Task: estimate the DFT (r2SCAN) result for RhIrCu [P63mc].
Answer: Re(ε) at 633 nm -18 and optical dielectric constant (imaginary part, 633 nm) 24

Task: estimate the DFT (r2SCAN) result for Fe$_{3}$Zn [Cmmm, no. 65].
Answer: heat of formation 0.0 eV per atom